Simulation summary

PBEsol run on Si: silicon with 2 N and 1 H added, in charge state +1, structure e8785a finished: ΔE vs. initial structure = 1.44 eV